amorphous In-Ga oxide (In:Ga = 3:1), O atom (of a hydroxyl; neighbours In at 2.12 Å (which has 5 O), In at 2.28 Å (6 O), In at 2.30 Å (6 O); H at 0.987 Å; 0.99 Å from the defect) at interstitial H (charge +1; as a hydroxyl; nearest metals In at 2.4 Å, Ga at 2.7 Å, In at 2.7 Å, In at 2.8 Å and In at 2.9 Å), 1 eV broadening, energy scale calibrated to ZnO's measured peak | r²SCAN with a full core hole (remark: such values missed their lab check; a learned potential made the glass) | oxygen K-edge photoabsorption onset (defined by σ reaching 0.25 Mb) 533.38 eV | E_centroid (O K-edge XAS, 528–548 eV) 539.33 eV | photon energy at the only peak of the oxygen K-edge X-ray absorption spectrum 536.9 eV
amorphous InGaZnO4 (cooled at 270 K/ps), O atom (neighbours Zn at 2.06 Å (which has 5 O), In at 2.10 Å (5 O), In at 2.14 Å (6 O), In at 2.30 Å (7 O)), defect-free, quenched sample 4, 1 eV broadening, energy scale calibrated to ZnO's measured peak | r²SCAN with a full core hole (remark: such values missed their lab check; a learned potential made the glass) | oxygen K-edge photoabsorption onset (defined by σ reaching 0.25 Mb) 531.56 eV | E_centroid (O K-edge XAS, 528–548 eV) 538.44 eV | energy of the 1st of 3 peaks in the oxygen K-edge X-ray absorption spectrum 533.3 eV | energy of the 2nd of 3 maxima in the oxygen K-edge X-ray absorption spectrum 536.0 eV | hν at O K-edge XAS peak 3 of 3 539.8 eV
amorphous Ga2O3, O atom (neighbours Ga at 1.83 Å (which has 5 O), Ga at 1.83 Å (5 O), Ga at 1.95 Å (5 O)), defect-free, quenched sample 1, 1 eV broadening, energy scale calibrated to ZnO's measured peak | r²SCAN with a full core hole (remark: such values missed their lab check; a learned potential made the glass) | oxygen K-edge photoabsorption onset (defined by σ reaching 0.25 Mb) 533.15 eV | E_centroid (O K-edge XAS, 528–548 eV) 539.37 eV | energy of the 1st of 4 peaks in the oxygen K-edge X-ray absorption spectrum 535.1 eV | energy of the 2nd of 4 maxima in the oxygen K-edge X-ray absorption spectrum 538.7 eV | hν at O K-edge XAS peak 3 of 4 540.3 eV | O K-edge XAS peak position (4th of 4 peaks) 545.6 eV
a-InGaZnO (In:Ga:Zn = 1:1:4), O atom (neighbours Ga at 1.91 Å (which has 4 O), Ga at 1.91 Å (4 O), Zn at 2.08 Å (4 O), In at 2.31 Å (5 O)), defect-free, quenched sample 2, 1 eV broadening, energy scale calibrated to ZnO's measured peak | r²SCAN with half a core hole (remark: such values missed their lab check; a learned potential made the glass) | oxygen K-edge photoabsorption onset (defined by σ reaching 0.25 Mb) 532.75 eV | E_centroid (O K-edge XAS, 528–548 eV) 538.75 eV | photon energy at the only peak of the oxygen K-edge X-ray absorption spectrum 537.0 eV
amorphous In-Ga-Zn oxide (In:Ga:Zn = 4:2:3), O atom (neighbours Zn at 1.95 Å (which has 4 O), Ga at 1.99 Å (5 O), In at 2.10 Å (5 O)), defect-free, quenched sample 2, 1 eV broadening, energy scale calibrated to ZnO's measured peak | r²SCAN with a full core hole (remark: such values missed their lab check; a learned potential made the glass) | oxygen K-edge photoabsorption onset (defined by σ reaching 0.25 Mb) 531.18 eV | E_centroid (O K-edge XAS, 528–548 eV) 538.30 eV | energy of the 1st of 4 peaks in the oxygen K-edge X-ray absorption spectrum 536.6 eV | energy of the 2nd of 4 maxima in the oxygen K-edge X-ray absorption spectrum 539.0 eV | hν at O K-edge XAS peak 3 of 4 543.6 eV | O K-edge XAS peak position (4th of 4 peaks) 546.7 eV
a-InGaZnO (In:Ga:Zn = 10:1:1), random O atom, defect-free | r²SCAN with a full core hole (remark: such values missed their lab check; a learned potential made the glass) | mean O K-edge onset energy of the 5 sites coordinated by 3 In and 1 Ga (at a cross section of 0.25 Mb, 1 eV broadening, aligned to the experimental ZnO peak) 531.97 eV | mean O K-edge onset energy of the 4 sites coordinated by 3 In and 1 Zn (at a cross section of 0.25 Mb, 1 eV broadening, aligned to the experimental ZnO peak) 531.61 eV | site-averaged O K-edge XANES onset energy (8 sites with 4 In nearest neighbors, 0.25 Mb cross-section criterion, 1 eV broadening, energy scale aligned with the measured ZnO peak) 531.45 eV | centroid of the O K-edge X-ray absorption spectrum between 528 and 548 eV, broadened by 1 eV, aligned to the experimental peak of ZnO and averaged over 32 sites 538.31 eV | spectral centre of mass of the O K-edge absorption (528 to 548 eV, 1 eV smearing, calibrated using the measured peak of ZnO, minimum among 32 sites) 537.80 eV | highest of 32 site-resolved oxygen K-edge absorption centroids (taken from 528 to 548 eV, spectra broadened by 1 eV and calibrated to the experimental ZnO peak) 538.85 eV
a-InGaZnO (In:Ga:Zn = 1:3:6), O atom (neighbours Ga at 1.84 Å (which has 4 O), Zn at 1.93 Å (4 O), Zn at 1.97 Å (4 O), Zn at 2.39 Å (5 O)), defect-free, quenched sample 1, 1 eV broadening, energy scale calibrated to ZnO's measured peak | r²SCAN with half a core hole (remark: such values missed their lab check; a learned potential made the glass) | oxygen K-edge photoabsorption onset (defined by σ reaching 0.25 Mb) 532.53 eV | E_centroid (O K-edge XAS, 528–548 eV) 538.85 eV | energy of the 1st of 2 peaks in the oxygen K-edge X-ray absorption spectrum 535.3 eV | energy of the 2nd of 2 maxima in the oxygen K-edge X-ray absorption spectrum 537.9 eV
amorphous InGaO_x (In/Ga = 1/1), O atom (neighbours Ga at 1.88 Å (which has 4 O), In at 2.21 Å (6 O), In at 2.22 Å (6 O), In at 2.36 Å (6 O)), defect-free, quenched sample 3, 1 eV broadening, energy scale calibrated to ZnO's measured peak | r²SCAN with a full core hole (remark: such values missed their lab check; a learned potential made the glass) | oxygen K-edge photoabsorption onset (defined by σ reaching 0.25 Mb) 532.54 eV | E_centroid (O K-edge XAS, 528–548 eV) 537.95 eV | energy of the 1st of 2 peaks in the oxygen K-edge X-ray absorption spectrum 534.5 eV | energy of the 2nd of 2 maxima in the oxygen K-edge X-ray absorption spectrum 537.1 eV